First-principles data

Pm on Cd's site in CdAlSbS in R3m (in the growth that favours it most) was studied in r²SCAN+rVV10 with HSE06 band edges, where its formation energy E_f of the defect with charge +1 for a Fermi level at the top of the valence band equals 0.79 eV, its formation energy E_f of the defect with charge 0 for a Fermi level at the top of the valence band equals 1.82 eV and its formation energy E_f of the defect with charge -1 for a Fermi level at the top of the valence band equals 3.65 eV.

The point defect Hᵢ in ordered Mg₀.₅Zn₀.₅Se in Cm (in the growth limit that most favours this defect) was studied in r²SCAN+rVV10 with HSE06 band edges, where its formation energy E_f of the defect with charge +1 for a Fermi level at the top of the valence band equals 0.51 eV, its formation energy E_f of the defect with charge 0 for a Fermi level at the top of the valence band equals 2.70 eV and its formation energy E_f of the defect with charge -1 for a Fermi level at the top of the valence band equals 3.76 eV.

The point defect O_P in ordered GaAs₀.₇₅P₀.₂₅ in P-43m (in the growth limit that most favours this defect) was studied in r²SCAN with HSE06 band edges, where its formation energy E_f of the defect with charge +1 for a Fermi level at the top of the valence band equals 1.49 eV, its formation energy E_f of the defect with charge 0 for a Fermi level at the top of the valence band equals 2.71 eV, its formation energy E_f of the defect with charge -1 for a Fermi level at the top of the valence band equals 3.52 eV and its formation energy E_f of the defect with charge -2 for a Fermi level at the top of the valence band equals 5.63 eV.

The point defect Vac_Bi in Bi₄SnS₇ in P-3m1 (2d site at (1/3, 2/3, 0.16), at the chemical potential limit minimizing the defect formation energy) was studied in r²SCAN+rVV10 with HSE06 band edges (remark: further charges may be stable), where its formation energy E_f of the defect with charge +3 for a Fermi level at the top of the valence band equals 1.24 eV, its formation energy E_f of the defect with charge +2 for a Fermi level at the top of the valence band equals 0.93 eV, its formation energy E_f of the defect with charge +1 for a Fermi level at the top of the valence band equals 1.24 eV, its formation energy E_f of the defect with charge -1 for a Fermi level at the top of the valence band equals 2.17 eV, its formation energy E_f of the defect with charge -2 for a Fermi level at the top of the valence band equals 2.74 eV and its formation energy E_f of the defect with charge -3 for a Fermi level at the top of the valence band equals 2.90 eV.

Within r²SCAN+rVV10 with HSE06 band edges, Ba vacancy in Li2Ba2SbAs in P-6m2 (in the growth that favours it most) (remark: further charges may be stable) is found to have a formation energy E_f of the defect with charge -1 for a Fermi level at the top of the valence band of 2.08 eV and a formation energy E_f of the defect with charge -2 for a Fermi level at the top of the valence band of 2.56 eV.

Interstitial Li in Ba2Si in Pnma (in the growth that favours it most) was studied in r²SCAN with HSE06 band edges, where its formation energy E_f of the defect with charge +1 for a Fermi level at the top of the valence band equals 0.27 eV and its formation energy E_f of the defect with charge 0 for a Fermi level at the top of the valence band equals 0.58 eV.

Cd on Cu's site in Cu2CdSnS4 in Pmn21 (in the growth that favours it most) was studied in r²SCAN with HSE06 band edges, where its formation energy E_f of the defect with charge +1 for a Fermi level at the top of the valence band equals -0.21 eV, its formation energy E_f of the defect with charge 0 for a Fermi level at the top of the valence band equals 0.91 eV and its formation energy E_f of the defect with charge -1 for a Fermi level at the top of the valence band equals 2.31 eV.

Within r²SCAN+rVV10 with HSE06 band edges, the point defect Vac_Nb in LiNb₆Cl₁₉ in Pmma (lattice site 4j, frac. coords. 0.19 0.5 0.28, grown under conditions where the defect forms most readily) (remark: further charges may be stable) is found to have a formation energy E_f of the defect with charge 0 for a Fermi level at the top of the valence band of 0.77 eV, a formation energy E_f of the defect with charge -1 for a Fermi level at the top of the valence band of 1.86 eV and a formation energy E_f of the defect with charge -3 for a Fermi level at the top of the valence band of 6.12 eV.

The point defect Sb_Ge in kesterite copper zinc germanium sulfide (in the growth limit that most favours this defect) was studied in r²SCAN with HSE06 band edges, where its formation energy E_f of the defect with charge +1 for a Fermi level at the top of the valence band equals 0.43 eV, its formation energy E_f of the defect with charge 0 for a Fermi level at the top of the valence band equals 1.28 eV and its formation energy E_f of the defect with charge -1 for a Fermi level at the top of the valence band equals 2.66 eV.

The point defect Fe_Y in Y₂SiO₅ (yttrium orthosilicate) in P2₁/c (Wyckoff position 4e (0.03, 0.13, 0.23), at the chemical potential limit most favorable to the defect) was studied in r²SCAN with HSE06 band edges, where its formation energy E_f of the defect with charge -3 for a Fermi level at the top of the valence band equals 16.45 eV.

Interstitial In in In2MoO6 in P42/mnm (in the growth that favours it most) was studied in r²SCAN with HSE06 band edges (remark: further charges may be stable), where its formation energy E_f of the defect with charge +3 for a Fermi level at the top of the valence band equals -5.04 eV and its formation energy E_f of the defect with charge +2 for a Fermi level at the top of the valence band equals -3.04 eV.

Within r²SCAN with HSE06 band edges, Ge vacancy in SrMgGe in Pnma (in the growth that favours it most) is found to have a formation energy E_f of the defect with charge +2 for a Fermi level at the top of the valence band of 0.98 eV, a formation energy E_f of the defect with charge +1 for a Fermi level at the top of the valence band of 1.09 eV and a formation energy E_f of the defect with charge 0 for a Fermi level at the top of the valence band of 1.42 eV.